DFT results

Si(111), with one H on each top Si atom, etch step Cl2(g) → Cl (on a further Si) + Cl (on a further Si), with the surface's Si-Si and Si-Si parted, and Si-H formed (the first reaction of Cl2 near the Si-Si back bond of (*Si)SiCl3; once the site has reacted with 2 HCl), 1.15 nm² cell by r²SCAN+rVV10 → r‡(Cl-Cl), bond cleaved in the reaction 2.44 angstrom, lower bound for the TS imaginary mode (magnitude) 319 cm^-1